Task: estimate the r²SCAN result for KTbP2O7·2H2O [P21/c].
Answer: electron density-of-states effective mass 0.55 mₑ, effective density of states in the conduction band at room temperature 1e+19 cm^-3, E_CB2 − E_CB1 1.01 eV, mh 25 mₑ, mdh* 13 mₑ and Nv at room temperature 1.2e+21 cm^-3

Q: What does r²SCAN+rVV10 give for CsLi3Sr4Cl12 [Im-3]?
A: The electron density-of-states effective mass is 0.43 mₑ, the effective density of states in the conduction band at room temperature is 7e+18 cm^-3, the E_CB2 − E_CB1 is 0.86 eV, the mh is 5.6 mₑ, the mdh* is 9.3 mₑ and the Nv at room temperature is 7.1e+20 cm^-3.

Task: estimate the r²SCAN+U result for ZnNi3B4O10 [P1].
Answer: electron density-of-states effective mass 15 mₑ, effective density of states in the conduction band at room temperature 1.5e+21 cm^-3, energy separation to the next conduction band of the same spin 0.01 eV, mh 22 mₑ, mdh* 16 mₑ and Nv at room temperature 1.5e+21 cm^-3

Q: What does r²SCAN give for CdZn3S4 [P-43m]?
A: The electron density-of-states effective mass is 0.19 mₑ, the effective density of states in the conduction band at room temperature is 2.1e+18 cm^-3, the E_CB2 − E_CB1 is 1.42 eV, the mh is 0.87 mₑ, the mdh* is 2.5 mₑ and the Nv at room temperature is 1e+20 cm^-3.

Task: estimate the r²SCAN result for RbLu(NH2)4 [C2/c].
Answer: electron density-of-states effective mass 0.46 mₑ, effective density of states in the conduction band at room temperature 7.8e+18 cm^-3, E_CB2 − E_CB1 1.55 eV, mh 4.7 mₑ, mdh* 12 mₑ and Nv at room temperature 9.9e+20 cm^-3

Task: estimate the r²SCAN result for CoAl2S4 [Fd-3m].
Answer: electron density-of-states effective mass 2.0 mₑ, effective density of states in the conduction band at room temperature 6.8e+19 cm^-3, energy separation to the next conduction band of the same spin 0.00 eV, mh 0.76 mₑ, mdh* 1.1 mₑ and Nv at room temperature 2.7e+19 cm^-3

Q: What does r²SCAN give for NaBa4Sb3O12 [Im-3m]?
A: The electron density-of-states effective mass is 0.37 mₑ, the effective density of states in the conduction band at room temperature is 5.7e+18 cm^-3, the E_CB2 − E_CB1 is 2.94 eV, the mh is 2.3 mₑ, the mdh* is 6.7 mₑ and the Nv at room temperature is 4.3e+20 cm^-3.

Task: estimate the r²SCAN result for BiScIn2O6 [R3].
Answer: electron density-of-states effective mass 1.5 mₑ, effective density of states in the conduction band at room temperature 4.8e+19 cm^-3, E_CB2 − E_CB1 0.92 eV, mh 4.0 mₑ, mdh* 12 mₑ and Nv at room temperature 1.1e+21 cm^-3

Task: estimate the r²SCAN+rVV10 result for Rb3Au3As2 [R-3m].
Answer: electron density-of-states effective mass 0.39 mₑ, effective density of states in the conduction band at room temperature 6.2e+18 cm^-3, E_CB2 − E_CB1 0.59 eV, mh 0.77 mₑ, mdh* 2.8 mₑ and Nv at room temperature 1.2e+20 cm^-3

Q: What does r²SCAN give for Na2SrIrO4 [I-4m2]?
A: The electron density-of-states effective mass is 19 mₑ, the effective density of states in the conduction band at room temperature is 2e+21 cm^-3, the energy separation to the next conduction band of the same spin is 0.01 eV, the mh is 6.5 mₑ, the mdh* is 5.6 mₑ and the Nv at room temperature is 3.3e+20 cm^-3.

Task: estimate the r²SCAN+rVV10 result for Ga2SbTe4Cl7 [P21/c].
Answer: electron density-of-states effective mass 1.8 mₑ, effective density of states in the conduction band at room temperature 6.2e+19 cm^-3, E_CB2 − E_CB1 0.00 eV, mh 1.8 mₑ, mdh* 3.3 mₑ and Nv at room temperature 1.5e+20 cm^-3

Task: estimate the r²SCAN result for Sr3Si8P14 [P21/c].
Answer: electron density-of-states effective mass 2.0 mₑ, effective density of states in the conduction band at room temperature 6.9e+19 cm^-3, E_CB2 − E_CB1 0.00 eV, mh 0.55 mₑ, mdh* 0.77 mₑ and Nv at room temperature 1.7e+19 cm^-3

Q: What does r²SCAN+rVV10 give for Na2Ga2Te3Se [C2]?
A: The electron density-of-states effective mass is 0.24 mₑ, the effective density of states in the conduction band at room temperature is 2.9e+18 cm^-3, the E_CB2 − E_CB1 is 0.72 eV, the mh is 0.55 mₑ, the mdh* is 0.57 mₑ and the Nv at room temperature is 1.1e+19 cm^-3.

Task: estimate the r²SCAN result for KGa(CO3)2 [R-3].
Answer: electron density-of-states effective mass 1.2 mₑ, effective density of states in the conduction band at room temperature 3.3e+19 cm^-3, E_CB2 − E_CB1 1.16 eV, mh 7.1 mₑ, mdh* 19 mₑ and Nv at room temperature 2e+21 cm^-3

Q: What does r²SCAN give for Rb2(H6TeO6)(SO4) [P21/c]?
A: The electron density-of-states effective mass is 0.87 mₑ, the effective density of states in the conduction band at room temperature is 2.1e+19 cm^-3, the E_CB2 − E_CB1 is 0.28 eV, the mdh* is 32 mₑ, the Nv at room temperature is 4.6e+21 cm^-3 and the energy separation between the two highest valence bands is 0.00 eV.

Q: What does r²SCAN give for Mg3HgS4 [Pmn21]?
A: The electron density-of-states effective mass is 0.30 mₑ, the effective density of states in the conduction band at room temperature is 4.2e+18 cm^-3, the E_CB2 − E_CB1 is 0.68 eV, the mh is 1.8 mₑ, the mdh* is 2.5 mₑ and the Nv at room temperature is 9.7e+19 cm^-3.

Task: estimate the r²SCAN+U+rVV10 result for Rb3MnBr5 [I4/mcm].
Answer: electron density-of-states effective mass 0.66 mₑ, effective density of states in the conduction band at room temperature 1.3e+19 cm^-3, energy separation to the next conduction band of the same spin 0.09 eV, mh 7.0 mₑ, mdh* 4.5 mₑ and Nv at room temperature 2.4e+20 cm^-3

Task: estimate the r²SCAN+rVV10 result for SrCaPb2Cl8 [P2/m].
Answer: electron density-of-states effective mass 1.1 mₑ, effective density of states in the conduction band at room temperature 3e+19 cm^-3, E_CB2 − E_CB1 0.68 eV, mh 1.7 mₑ, mdh* 2.2 mₑ and Nv at room temperature 8.3e+19 cm^-3

Task: estimate the r²SCAN+U result for Mg3V5O4(BO3)4 [P1].
Answer: electron density-of-states effective mass 23 mₑ, effective density of states in the conduction band at room temperature 2.8e+21 cm^-3, energy separation to the next conduction band of the same spin 0.02 eV, mdh* 20 mₑ, Nv at room temperature 2.3e+21 cm^-3 and energy offset ΔE to the next same-spin valence band 0.25 eV

Q: What does r²SCAN give for Li2ThP2 [P-3m1]?
A: The electron density-of-states effective mass is 2.2 mₑ, the effective density of states in the conduction band at room temperature is 8.4e+19 cm^-3, the E_CB2 − E_CB1 is 0.99 eV, the mh is 0.87 mₑ, the mdh* is 2.3 mₑ and the Nv at room temperature is 8.9e+19 cm^-3.

Q: What does r²SCAN+rVV10 give for NaScSnCl6 [P-31c]?
A: The electron density-of-states effective mass is 3.1 mₑ, the effective density of states in the conduction band at room temperature is 1.3e+20 cm^-3, the E_CB2 − E_CB1 is 0.17 eV, the mh is 0.69 mₑ, the mdh* is 0.66 mₑ and the Nv at room temperature is 1.4e+19 cm^-3.

Q: What does r²SCAN+rVV10 give for Na2Sn(OH)6 [R-3]?
A: The electron density-of-states effective mass is 0.45 mₑ, the effective density of states in the conduction band at room temperature is 7.5e+18 cm^-3, the E_CB2 − E_CB1 is 4.16 eV, the mh is 8.1 mₑ, the mdh* is 20 mₑ and the Nv at room temperature is 2.2e+21 cm^-3.

Q: What does r²SCAN give for Na2Mo4O13 [P-1]?
A: The electron density-of-states effective mass is 4.9 mₑ, the effective density of states in the conduction band at room temperature is 2.7e+20 cm^-3, the E_CB2 − E_CB1 is 0.35 eV, the mh is 2.8 mₑ, the mdh* is 5.6 mₑ and the Nv at room temperature is 3.3e+20 cm^-3.

Q: What does r²SCAN give for CaBi2O4 [C2/c]?
A: The electron density-of-states effective mass is 1.1 mₑ, the effective density of states in the conduction band at room temperature is 3e+19 cm^-3, the E_CB2 − E_CB1 is 0.01 eV, the mh is 6.8 mₑ, the mdh* is 5.5 mₑ and the Nv at room temperature is 3.3e+20 cm^-3.